Calculated properties

Q: What does r2SCAN give for ZnScAlS4 (space group Imma) (at 300 K)?
A: The lattice thermal conductivity along the a axis is 7.7 W m-1 K-1, the b-axis lattice thermal conductivity is 7.7 W m-1 K-1 and the lattice thermal conductivity along [001] is 7.6 W m-1 K-1.